Within DFT-r2SCAN, C(Si)-N(O) in alpha-quartz SiO2 (P3221, no. 154) (charge 0, C1 symmetry, atom: the defect's N, with 1 C and 1 Si as neighbours) is found to have a single-atom spring constant k_max along the stiffest direction with all other atoms clamped of 47.2 eV/Å², an intermediate principal value of the onsite force-constant tensor Φii (all other atoms clamped) of 12.6 eV/Å² and a self-force constant along the softest principal axis with the rest of the lattice frozen of 6.55 eV/Å². Within r²SCAN+rVV10, 4H-SiC(0001), with one H on each top Si atom, after adsorbing 6.1 H per nm² (0.98 nm² cell) (remark: a rebuilt layer, which a real surface needn't reach; on the hexagonally stacked one of this polytype's two terraces; this method missed its lab check on level shifts) is found to have an E_VBM − E_vac for the upper half of the slab of -6.04 eV and a LUMO energy of the top half of the slab with respect to the vacuum level of -3.08 eV. the Σ5 (790)/(11 -3 0)[001] asymmetric tilt grain boundary in bcc Ta was studied in DFT-PBEsol (remark: not checked against measurements), where its work of separation of the interface equals 4.00 J m⁻². the reaction cymene* + O* → cyclo[C(CH(CH2)(CH3))CHCHC(CH3)CHCH]* + OH* on Ru(10-15) (cymene: p-cymene) was studied in rev-vdW-DF2 (remark: this method missed its lab check), where its reaction barrier referenced to the separately adsorbed reactants equals 1.50 eV.